First-principles data

Compound; Space group; System; Theory; E − E(R3m order, 40% unlike pairs) [meV atom⁻¹]
rhombohedral Ga2AlB2As5; R3m, rhombohedral; R3m ordering, 10% unlike pairs; SevenNet-0 (machine-learned potential); 2.185